Calculated properties

PBEsol ΔSCF on r2SCAN+rVV10 geometries run on Ta₂O₅ (amorphous, 4.7 surface OH per nm²), surface Ta atom (bonded to 5 O, and to S of the adsorbate; 3.8 Å below the adsorbate-free surface's top heavy atom) beside intact adsorbed EtSH, adsorption density 0.79 nm⁻² (remark: its lab check passed, but had no case like this; one small patch, and a learned potential made the glass; the surface is metastable, as it has a lower form; less sure for a transition metal in a compound) finished: core-level Ta 4f7/2 binding-energy shift (relative to the substrate's own line) = -0.32 eV
ωB97M-V//ωB97X-D3(BJ) run on product complex of the vapor-phase ligand redistribution TaF₅ + GeH₄ → TaHF₄ + GeH₃F, singlet state (remark: not checked against measurements) finished: enthalpy at 298 K relative to the separated reactants = 64.5 kJ/mol
G0W0@ωB97X-D3(BJ)//ωB97X-D3(BJ) run on gaseous ZrCpH2, name: (cyclopentadienyl)dihydridozirconium (remark: not checked against measurements) finished: binding energy of occupied level 7 (counted from the highest, with levels of like energy grouped) = 13.7 eV, binding energy of occupied level 8 (counted from the highest, with levels of like energy grouped) = 14.2 eV, binding energy of occupied level 9 (counted from the highest, with levels of like energy grouped) = 18.0 eV, binding energy of occupied level 10 (counted from the highest, with levels of like energy grouped) = 18.4 eV, binding energy of occupied level 11 (counted from the highest, with levels of like energy grouped) = 23.0 eV, binding energy of occupied level 12 (counted from the highest, with levels of like energy grouped) = 27.3 eV
r2SCAN with half a core hole run on amorphous In-Zn oxide (In:Zn = 2:1), O atom (neighbours In at 2.08 Å (which has 5 O), In at 2.08 Å (5 O), In at 2.18 Å (6 O)), defect-free, quenched sample 4, 1 eV broadening, energy scale calibrated to ZnO's measured peak (remark: such values missed their lab check; a learned potential made the glass) finished: onset of the O K-edge absorption (where the cross-section reaches 0.25 Mb) = 530.98 eV, centroid of the O K-edge absorption (over 528 to 548 eV) = 538.45 eV, peak energy of the O K-edge absorption (1st of 2 peaks) = 533.2 eV, peak energy of the O K-edge absorption (2nd of 2 peaks) = 537.0 eV